DFT results

Li2 Mn1 Ni1 O8 Ti2 (C2/m) by r²SCAN+U → conduction-band effective mass 2.00 mₑ
Ru2Si (Cm), 99Ru Mössbauer spectrum by DFT-r2SCAN → average Mössbauer isomer shift (IS) referenced to ruthenium metal -0.27 mm/s
Cl8 Hg1 Li3 Na3 (R-3m) by DFT-r2SCAN → conduction-band effective mass 0.60 mₑ
BaMgZnAl2 (Imm2) by DFT-r2SCAN → C11 95.5 GPa, C12 15.9 GPa, C13 33.8 GPa, C22 91.1 GPa, C23 27.7 GPa, C33 76.1 GPa
Al4 La1 Y1 (F-43m) by DFT-r2SCAN → E$_f$ -0.5 eV/atom
As1 Ba1 Cs1 (Pnma) by r²SCAN+rVV10 → E$_f$ -1.0 eV/atom
Ba1 Bi12 Ir4 (Im-3) by r²SCAN+rVV10 → unscreened Drude plasma energy 2.46 eV, lowest bulk plasmon energy 13.82 eV, solar absorptivity of the opaque material 43 %, T$_{lum}$ (film thickness 10 nm) 14 %, ⟨ε$_2$^inter⟩ (800–2500 nm) 23
Ca1 Co1 Y2 (P4/mmm) by DFT-r2SCAN → volume 28 A^3/atom